Simulation summary

monoclinic zirconium(IV) oxide, H interstitial complexed with F at the O position ($\mathrm{H_{i}}$–$\mathrm{F_{O}}$), charge +1, spin 1/2, on the O site with 3 Zr at a mean 2.09 Å, about C1 symmetry, nucleus: Zr with 7 O at 2.08 to 2.25 Å, 3.25 Å from the atom with the most spin; hybrid DFT (HSE06) (remark: hardly checked against measurements for such a metal; this charge is never the stable one; much of the isotropic part may be the PAW potential's error; the isotropic part is numerically unsure by about 3 MHz; the orbital term is left out, and may be large; the isotropic part lacks core polarization); a$_{iso}$(⁹¹Zr): 23.9 MHz
Al$_{3}$O$_{3}$N in non-crystalline form, reaction Al-N + H2O → Al-OH + H-N of one molecule with one Al-N bond, at one 1.87 Å bond picked for a low transition state, with the attacked Al bonded to 3 O and 1 N, and the leaving N to 4 Al at angles of 87°, 116° and 129° to the bond; r2SCAN+rVV10 (remark: a learned potential made the glass; other bonds change too; the attacked bond doesn't fully break); ZPE(products) − ZPE(free reactant molecule) − ZPE(empty glass): 0.13 eV
clean Ru(0001) compared with amorphous SiO$_{2}$ with an OH density of 4.1 nm⁻², initial uptake of RuO4 after the inhibitor butyl(dimethylamino)dimethylsilane (100 Pa; a full layer wherever it stays), precursor at 10 Pa; transition-state theory on optB88-vdW//r2SCAN+rVV10 (no better than guessing on published processes) (remark: r2SCAN+rVV10 missed its lab check on sticking probabilities; first steps on ideal surfaces, not a film's selectivity; one patch of a glass that a learned potential made; the limits are for a further step that takes 1 s or no time; the slab has a lower form; this approach missed its lab check on selectivity; uptake on Ru(0001) may be too high; uptake on SiO2 may be too high); log10 uptake-rate ratio, Ru(0001) over SiO$_{2}$, at 350 °C (lower bound): 5.9; upper limit of log10 of the uptake rate on Ru(0001) over that on SiO$_{2}$ at 350 °C: 8.7
the gas-phase reaction CoCp(CO)2 + SiCl(OSiH3)3 → CoCl(CO)2 + Si(OSiH3)3(cyclo[CHCHCHCHCH]), second reactant: a molecular model of a chloride; surface modeled: silica; ωB97X-D3(BJ); r(Co–Cl) for the bond formed in the first product: 2.14 angstrom; MBO(Co–Cl) for the new bond in the first product: 0.91; Co Hirshfeld charge (first product): 0.17 e; length of the new silicon–carbon bond in the second reaction product: 1.87 angstrom; MBO of the newly formed Si–C bond in product 2: 0.98; Hirshfeld atomic charge of silicon at the reaction centre in the second product: 0.56 e
Ba-substituted perovskite SrTiO$_{3}$ (3 Ba on Sr sites per 4 formula units), lowest arrangement found, (111) film at 0% biaxial strain, space group Pm, pseudocubic axes a ≤ b ≤ c, single domain at 0 K and fixed strain; DFT (PBEsol) (remark: the same calculation in r2SCAN+rVV10 missed its lab check; for one orientation of the dopants; the cell is polar, so this may be a frozen ferroelectric's response; omits the quantum motion that keeps real SrTiO3 non-polar); avg. static dielectric constant κ: 78.8; static dielectric constant ε$_{s}$ normal to the film plane: 91.0; static κ along the a axis: 95.9; static permittivity in the b direction: 70.3; static permittivity parallel to the c axis: 70.3
gas-phase reaction BiCl2Br → BiCl2 + Br; ωB97M-V//PBE0-D3(BJ) (remark: not checked against measurements); ΔH$_{diss}$(298 K) of the bond: 235.9 kJ mol⁻¹; Gibbs energy change on reaction at 298 K and 1 bar: 198 kJ mol⁻¹; Gibbs energy change on reaction at 500 K and 1 bar: 172 kJ mol⁻¹; Gibbs energy change on reaction at 700 K and 1 bar: 145 kJ mol⁻¹
CCHC(C)CHCCHC(a) → CHCCHC(C)CHC(a) + C(a) on the ruthenium (10$\bar{1}$1) surface; rev-vdW-DF2 (remark: not checked against measurements); reaction energy for separately adsorbed reactants and products: -0.20 eV
non-crystalline In–Ga–Zn oxide with [In]:[Ga]:[Zn] = 1:1:2, O atom (neighbours Zn at 1.95 Å (which has 3 O), Zn at 1.98 Å (3 O), In at 2.18 Å (6 O), In at 2.23 Å (5 O); 2.84 Å from the defect) at an O vacancy (charge +1; the missing O was bonded to 1 In, 1 Ga and 2 Zn; nearest metals Zn at 1.9 Å, Zn at 1.9 Å, In at 2.2 Å, Ga at 2.9 Å and Ga at 3.6 Å); HSE06 on r2SCAN geometries (remark: not checked against measurements; a learned potential made the glass; it may ionize in a larger cell; this form is never the stable one in HSE06); isotropic component of the ¹⁷O hyperfine tensor: -63.8 MHz; ¹⁷O hyperfine tensor eigenvalue closest to zero: -53.5 MHz; intermediate-magnitude principal value of the ¹⁷O hyperfine tensor: -53.8 MHz; largest-magnitude principal value of the ¹⁷O hyperfine tensor: -84.2 MHz
amorphous In-Ga-Zn oxide (In:Ga:Zn = 5:1:6), Ga atom (bonded to 4 O; 3.95 Å from the defect) at an O vacancy (charge +2; the missing O was bonded to 2 In and 2 Zn; nearest metals In at 2.2 Å, Zn at 2.2 Å, Zn at 2.2 Å, In at 2.3 Å and Zn at 3.6 Å); LAK on r2SCAN geometries (remark: such values missed their lab check; a learned potential made the glass; includes a lasting rearrangement of the glass); ⁷¹Ga NMR quadrupolar coupling parameter C_Q: 19.4 MHz
α-cristobalite SiO2(101) with 4.9 single silanols per nm², reaction O-Ru(EtCp)* + H2O + H2O → O-Ru(OH)* + EtCpH + H2O (co-reactant's ligand exchange; following O-H* + Ru(EtCp)(dmpd) → O-Ru(EtCp)* + Hdmpd; the grafted Ru is bonded to one O and one OH of the surface; dmpd = 2,4-dimethylpentadienyl), 1.63 nm² cell; r2SCAN+rVV10; ΔZPE‡ (transition state minus adsorbed state): -0.19 eV; ΔZPE of the transition state relative to the separated reactants: 0.06 eV; zero-point correction to the co-adsorption energy of both molecules before reaction: 0.25 eV
product complex for the gas-phase ligand-exchange reaction Ga(CH$_{3}$)$_{3}$ + AlH(CH$_{3}$)$_{2}$ → GaH(CH$_{3}$)$_{2}$ + Al(CH$_{3}$)$_{3}$, singlet; PBE0-D3(BJ)//ωB97X-D3(BJ) (remark: not checked against measurements); 298 K enthalpy referenced to the isolated reactants: -106.9 kJ mol⁻¹
an adlayer of CO on Rh(111), 1.01 nm² cell; optB88-vdW//rev-vdW-DF2 (remark: the surface itself rearranges; a forced packing, past saturation); coverage-averaged adsorption energy at 16.9/nm², per adsorbate, negative when stable: -0.99 eV
indium-doped wurtzite Al$_{0.75}$Sc$_{0.25}$N (12.5% of cation sites), stress-free, one quasi-random Al30Sc12In6N48 cell, single domain; r2SCAN+rVV10 (remark: this method missed its lab check); piezo coefficient d33: 13.7 pm/V; piezo coefficient d31: -5.4 pm/V; piezo coefficient d15: -3.3 pm/V; d33,f piezo coefficient of a clamped thin film (c-axis direction): 8.27 pm/V
phosphorus substituted for silicon at the coincidence interface between silicon-terminated CoSi$_{2}$(111) and ruthenium (0001), one solute atom per 0.86 nm², matched at 7:13 surface cells, rotated by 5.2°, Ru strained by 2% and 2%; DFT (r2SCAN) (remark: this method missed its lab check; an idealized interface, with no sites tried inside the Ru; the conductor would break within itself first); ΔW$_{sep}$ per solute atom (Rice-Wang), solute on the CoSi$_{2}$ fracture surface, negative for embrittlement: -0.47 eV; change in work of separation per unit area, solute on the CoSi$_{2}$ fracture surface: -0.09 J/m²
uncovered (0001) face of cobalt, surface Co atom (bonded to 9 Co, and to Ga of the adsorbate; level with the adsorbate-free surface's top heavy atom; one of 3 alike) beside reacted GaMe3 (split into CH3Ga (on Co) and 2 × CH3 (on Co)), coverage 1.19 per nm²; r2SCAN on r2SCAN+rVV10 geometries (remark: other products may be lower); Bader atomic charge q(Co) in the electronic ground state: -0.13 e; final-state partial charge on Co from Bader analysis, including the charge of the core hole: -0.20 e; ground-state μ$_{spin}$(Co): 1.70 μB; μ$_{spin}$(Co) with the core hole: 0.38 μB
am-InGaZnO$_{4}$, In atom (bonded to 6 O; 2.79 Å from the defect) at interstitial H (charge -1; as a hydroxyl; nearest metals Ga at 2.5 Å, Ga at 2.7 Å, In at 2.8 Å, Ga at 3.2 Å and Zn at 3.2 Å); HSE06 on r2SCAN geometries (remark: such values missed their lab check, which had only other elements; a learned potential made the glass; it may ionize in a larger cell; metals trap two of the electrons, and in HSE06 such forms are almost never as stable as charge +1; includes a lasting rearrangement of the glass); ¹¹⁵In quadrupolar coupling constant C_Q: -197 MHz
zinc-blende boron monophosphide (space group F$\bar{4}$3m), Zr at the B position (ZrB); hybrid DFT (HSE06) (remark: this method missed its lab check); most positive thermodynamically stable charge state: 1 e; lowest stable charge state: 0.00 e
Mn substituting for Sc at the Σ5 (210)[001] symmetric tilt grain boundary in L12 Al3Sc, one solute atom per 1.12 nm²; RPBE (remark: not checked against measurements); Rice-Wang strengthening energy per solute atom (positive = strengthening, negative = embrittling), solute in its most stable site on either fracture surface: -0.16 eV
dissociation of gaseous GeF$_{2}$(OH) into GeF$_{2}$ and OH; B2GP-PLYP-D3(BJ)//ωB97X-D3(BJ) (remark: not checked against measurements); 0 K bond dissociation energy: 1.93 eV
zinc-blende cadmium monosulfide, Cu at the Cd position (CuCd), in the growth that favours it most, with chemical potentials relative to the elements of -0.2 eV for Cu and -1.24 eV for Cd; r2SCAN with HSE06 band edges (remark: not checked against measurements); E$_{f}$(q = -1, E$_{F}$ = E$_{VBM}$): 1.93 eV
Pd$_{2}$In$_{3}$ (space group P$\bar{3}$m1), r2SCAN structure; LAK; average Fermi velocity: 10.5 ×10⁵ m/s
rhodium monosilicide (space group Pnma), Ni at the Rh position (NiRh); r2SCAN + defect scattering theory (remark: not checked against measurements; only the initial slope, as a whole at.% may add far less); direction-averaged residual resistivity per atomic percent in the dilute limit: 51.5 μΩ cm per at.%; residual resistivity increase per at.% of defects along [100], dilute limit: 106 μΩ cm per at.%; dρ_0,b/dc (c → 0): 16.7 μΩ cm per at.%; dilute-limit defect resistivity per at.% for current along c: 31.5 μΩ cm per at.%
gas-phase dissociative electron attachment e⁻ + Hf(NMe2)3(OH) → Hf(NMe2)3 + OH⁻; ωB97M-V//ωB97X-D3(BJ) (remark: not checked against measurements); thermochemical threshold at 0 K: 4.14 eV
S vacancy near the interface of amorphous HfO$_{2}$ on one-layer WS$_{2}$, 1.5 Å into the monolayer WS2 from interface 1, at a site bonded to 3 W; HSE06+D3(BJ) (remark: one site in one model); net spin magnetic moment in charge state 0: 0.00 μB; d$_{min}$(W–W) across the vacancy, q = 0: 3.04 angstrom